DFT results

Crystal, Space group, Theory, Mean electron effective mass [m_e]
LaOS, #139, r²SCAN, 1.10
ordered ScPtSb0.5As0.5, #6, r²SCAN, 0.08